Calculated properties

According to r2SCAN, Au5 O2 Rb7 in Immm (remark: without LO-TO splitting) has a highest-frequency Γ mode without LO–TO splitting of 576 1/cm.

According to r²SCAN + spin-orbit coupling, holes in LaMg3Sb3 in R-3 (remark: The undoped crystal's own electrons and holes change the coefficient by 10 μV/K or more up to 10¹⁸ per cm³ at 900 K, and the second set's often at heavier doping and lower temperature too. Those values hang on the gap, and on giving electrons and holes the same relaxation time. r2SCAN usually makes a gap too narrow. HSE06 gives these bands a gap of 0.97 eV) has a maximum PF/τ at 300 K with a Seebeck coefficient of at least 100 μV/K in magnitude of 3.1 ×10¹⁰ W/(m K² s).